We ran rSCAN on Mg2Si3O8 (C2/m, no. 12) (remark: doubtful: it includes the strain energy of another functional's geometry) and found that its enthalpy of formation is -3.0 eV atom⁻¹.
We ran optB86b-vdW on Hf3Ni2Ge3 (Cmcm, no. 63) (remark: doubtful: it includes the strain energy of another functional's geometry) and found that its enthalpy of formation is -0.7 eV atom⁻¹.
We ran r2SCAN on a sheet of ZrTeHI and found that its calculated widest gap in the density of states around EF is 1.842 eV and its calculated energy separation between the highest filled and lowest empty states is 1.842 eV.
We ran HSE12s on the Sr3InAlSi2(010) surface (Imm2, no. 44) (4.8-Å-thick slab) and found that its work function φ is 2.5 eV.
We ran HISS+SOC on MoWPt4Ni3 (Cm, no. 8) (remark: doubtful: it includes the strain energy of another functional's geometry) and found that its alloy formation enthalpy from the C2/m parent compounds W2Pt4Ni3 and Mo2Pt4Ni3 is -0.177 meV atom⁻¹.
We ran LDA on the (100) surface of Ba2SrAg (Pnma) (8.5 Å film) and found that its work function φ is 2.4 eV.
When As at the S position (site 2 of 3) in Mg2Cd3S3Te2 (Cm, no. 8) (sublattice concentration 1/9) is calculated with HSE06, the calculated widest gap in the density of states around EF is 1.438 eV and the calculated energy separation between the highest filled and lowest empty states is 0.000 eV.
We ran PBE0 on P at the Sb position in YCd2SbO6 (R3, no. 146) (sublattice concentration 1/4) and found that its calculated widest gap in the density of states around EF is 4.077 eV and its calculated energy separation between the highest filled and lowest empty states is 4.077 eV.
When Pb at the P position in BaAu2P4 (Fddd, no. 70) (sublattice concentration 1/16) is calculated with r2SCAN, the substitution energy is 1.4 eV.
When WMoTe4 (Cmm2, no. 35) is calculated with LDA, the calculated minimum direct band gap is 1.039 eV.
We ran vdW-DF2 on Zr10Mo10B2C13 (P1, no. 1) (dopant pair: middle) and found that its DOS within ~0.4 eV of EF is 0.467 states/eV per atom.
We ran MACE-MPA-0 (machine-learned potential) on the (100) surface of WMoCr (P4/nmm) (4.6 Å film) and found that its specific surface energy is 3.2 J/m2.
When CdHg2ZnS4 (I-42m, no. 121) is calculated with PBEsol, the enthalpy of formation is -0.5 eV atom⁻¹.
We ran HSE06 on Cd substituting for Pt in CoPt3 (Pm-3m) (1 in 24) and found that its DOS within ~0.4 eV of EF is 0.485 states/eV per atom, its DOS spin polarization near EF is -4.59 %, its cell spin magnetic moment is 24.47 Bohr magnetons and its max. atomic spin moment ms is 2.468 Bohr magnetons.
When Pt at the Ag position (14-fold site) in LaAg8Cu4 (C2/m, no. 12) (sublattice concentration 1/16) is calculated with HSE06, the substitution energy is -0.8 eV.
We ran MS1 on a free-standing 2D crystal of Co2NiTe6 (P-31m, no. 162) (number of layers: 1) (remark: doubtful: it includes the strain energy of another functional's geometry) and found that its enthalpy of formation is -0.3 eV atom⁻¹.